Simulation summary

HSE gives monoclinic LuNbO4 [C2/m, No. 12] (same cell size and shape as GaNbO4) a calculated E_gap of 5.2 eV.